Q: What does r2SCAN give for a free-standing 3 nm thick (100) film of Mo in Im-3m (19 atomic layers, 300 K, current along [001], by projection on atomic spheres)?
A: The layer-resolved ballistic conductance fraction (layer 1 from the top) is 13.5 %, the layer-resolved ballistic conductance fraction (layer 2 from the top) is 3.2 %, the layer-resolved ballistic conductance fraction (layer 3 from the top) is 5.6 %, the layer-resolved ballistic conductance fraction (layer 4 from the top) is 3.4 %, the layer-resolved ballistic conductance fraction (layer 5 from the top) is 4.7 % and the layer-resolved ballistic conductance fraction (layer 6 from the top) is 3.9 %.

Task: estimate the PBE0-D3(BJ)/SMD//B3LYP-D4 result for the aqueous cleavage of the Si-Ge bond of Si(OSiH3)2(GeH3)-GeH3 (a cluster model of SiGe under its native oxide) by water (3 further explicit waters, in pure water, direct path with no adduct) (remark: this method missed its lab check).
Answer: Gibbs energy change ΔG for forming the prereaction complex from the separated reactants at 25 °C 24.2 kJ/mol, Gibbs free energy of the first transition state (Si–O formation, Si–Ge cleavage and H transfer) relative to the separated reactants at 25 °C 76.8 kJ/mol, Gibbs free energy of the intermediate (bond cleaved, new group on the central atom) relative to the separated reactants at 25 °C 45.7 kJ/mol and ΔGPC relative to isolated reactants (T = 25 °C) -70.2 kJ/mol